At the r²SCAN level, Gd2GeWO8 (I-4) shows an enthalpy of formation of -2.92 eV per atom. According to r²SCAN+D4, Bi4Al3I13 (Cm) has an enthalpy of formation of -0.55 eV per atom. According to r²SCAN, KTiF4 (Cmcm) has a largest atom-resolved magnetic moment of 0.68 μB, a net magnetization of 0.00 T and a ferromagnetic stabilization energy relative to the lowest competing magnetic order of -27 meV per magnetic atom. According to PBE, Ti3Pb (Pm-3m) has a V/N of 18.7 Å³/atom. According to r²SCAN+rVV10, ordered ZrBr1.5Cl0.5 (Cm) has a V/N of 25.0 Å³/atom. At the r²SCAN+U level, BiMnO3 (P2_1/c) shows a largest atom-resolved magnetic moment of 3.98 μB, a net magnetization of 0.76 T and a ferromagnetic stabilization energy relative to the lowest competing magnetic order of 17 meV per magnetic atom. Experimentally, BiMnO3 (monoclinic perovskite, C2) has an ordered moment of 3.2 μB (for Mn, 20 K, neutron powder diffraction). Experimentally, BiMnO3 (monoclinic perovskite, C2/c) has a saturation moment per atom of 0.72 μB. According to r²SCAN, SmAcAl (Pnma) (remark: 4f moments left out) has a magnetic moment per atom of 0.00 μB per atom. At the PBE level, Rb2PbO3 (Cmc2_1) shows a ρ of 5.50 g/cm3, a signed distance to the hull of all other phases (positive above) of -48 meV atom⁻¹ and an E_coh per atom of 3.50 eV per atom. Experimentally, Rb2PbO3 (Pnma) has a density of 5.84 g/cm³ (single crystal, X-ray density, X-ray diffraction). According to r²SCAN+U, Mg3NiO4 (Pm-3m) has a magnetic moment per atom of 0.00 μB per atom. According to r²SCAN, Tm2O2(CN2) (P-3m1) has an enthalpy of formation of -2.47 eV per atom. According to r²SCAN, cubic perovskite CsCdBr3 (Pm-3m) has a magnetic moment per atom of 0.00 μB per atom. According to r²SCAN+rVV10, CsAg2PS4 (C2) has a magnetic moment per atom of 0.00 μB per atom.